{"compound": "bare Mo(110) versus amorphous HfO2 with 6.7 F per nm²", "system": "initial uptake of MoO2Cl2 with no inhibitor, precursor at 10 Pa", "method": "transition-state theory on rev-vdW-DF2//r2SCAN+rVV10 (no better than guessing on published processes)", "remark": "this method missed its lab check on sticking probabilities; first steps on ideal surfaces, not a film's selectivity; one patch of a glass that a learned potential made; the limits are for a further step that takes 1 s or no time; the slab has a lower form; this approach missed its lab check on selectivity; uptake on Mo(110) may be too high", "lower limit of log10 of the uptake rate on Mo(110) over that on fluorinated HfO2 (250 °C)": 0.9, "lower limit of log10 of the uptake rate on Mo(110) over that on fluorinated HfO2 (400 °C)": 1.8, "lower limit of log10 of the uptake rate on Mo(110) over that on fluorinated HfO2 (550 °C)": 2.3, "upper limit of log10 of the uptake rate on Mo(110) over that on fluorinated HfO2 (250 °C)": 3.4, "upper limit of log10 of the uptake rate on Mo(110) over that on fluorinated HfO2 (400 °C)": 6.5, "upper limit of log10 of the uptake rate on Mo(110) over that on fluorinated HfO2 (550 °C)": 8.4}